Crystal  Symmetry  Method  Result
O3N2H6S  R3  r2SCAN+D4  cell volume per atom 10.0 Å^3/atom
Cu2ZnGeTe4  I-42m  HSE06  calculated bandgap energy 0.39 eV
SrThBr6  Pmma  r2SCAN+rVV10  calculated bandgap energy 2.86 eV
α-molybdenum(III) chloride  -  r2SCAN+rVV10  maximum local moment m_max 1.94 μB; saturation magnetisation μ_0M_s 0.00 T